First-principles data

formula & space group & case & method & high-frequency dielectric constant with the band gap corrected to the HSE06 value & static relative permittivity ε$_r$ with the bandgap opened to match HSE06 \\
\hline
MgSnSb2 & I-42d & carriers: electrons & PBEsol, with the gap widened to HSE06's & 11.2 & 12.9 \\